DFT results

We ran PBEsol on FrAgCuPo$_{2}$ [I$\bar{4}$m2] and found that its mean density of states in a window of roughly ±0.2 eV centred on E$_{F}$ is 0.393 states/eV per atom, its Hill-averaged shear modulus G$_{H}$ is 7.61 GPa, its polycrystalline Young's modulus (Hill) is 20.78 GPa, its c$_{11}$ is 38.87 GPa, its c$_{12}$ is 19.52 GPa and its c$_{13}$ is 20.96 GPa. We ran PBEsol on Na$_{2}$HgBr$_{2}$Cl$_{2}$ [Cmmm] and found that its CBM effective mass is 0.37 m₀. We ran EAM (force field) on ZrCo$_{5}$ [F$\bar{4}$3m] and found that its Hill-averaged shear modulus G$_{H}$ is 64.20 GPa, its polycrystalline Young's modulus (Hill) is 172.3 GPa, its c$_{11}$ is 245.2 GPa, its c$_{12}$ is 149.2 GPa, its c$_{44}$ is 78.03 GPa and its Poisson's ratio (Voigt–Reuss–Hill average) is 0.342. When ordered PbSnTe$_{0.5}$S$_{0.5}$Se [Pm] is calculated with LAK (remark: doubtful: it includes the strain energy of another functional's geometry), the ΔE$_{mix}$ vs. P21/m PbSnSSe and P21/m PbSnTeSe is -4.933 meV/atom. We ran PBEsol on Ta$_{3}$Mn$_{2}$Fe [P4/mmm] and found that its lowest zone-center optical phonon frequency (negative if imaginary) is 80.14 cm^-1. When CaAl$_{3}$Ge [Cm] is calculated with PBEsol, the average volume per atom is 20.2 Å³/atom. We ran TM on LaPd$_{4}$Zn [Cmmm] (-4.5% equibiaxial strain in (100), other strain components zero) and found that its mean density of states in a window of roughly ±0.2 eV centred on E$_{F}$ is 0.368 states/eV per atom, its strain energy per atom is 85.46 meV/atom and its mean in-plane stress σ$_{∥}$ (positive = tensile) is -18.83 GPa. When LaNiCuSi [P$\bar{6}$m2] (at the lattice parameters of SrNiCuSi) is calculated with SCAN+rVV10, the computed VBM–CBM gap is 0.00 eV. When SrPb5Te6 [C2/m] (on the lattice of SrSn5Te6) is calculated with HSE06, the computed VBM–CBM gap is 1.43 eV. When ordered Mg$_{0.8}$Zn$_{0.2}$S$_{0.4}$Se$_{0.6}$ [Imm2] is calculated with PBEsol, the lowest zone-center optical phonon frequency (negative if imaginary) is 48.64 cm^-1. When ordered Rb$_{0.5}$K$_{0.5}$BrF [Cmcm] is calculated with PBEsol, the enthalpy of formation is -1.89 eV/atom. We ran r²SCAN+SOC on 1:2 ordered perovskite Ba$_{3}$CaTa$_{2}$O$_{9}$ (sheared by +4.5% between the [1$\bar{1}$00] and [11$\bar{2}$0] axes) and found that its computed smallest direct gap is 3.859 eV.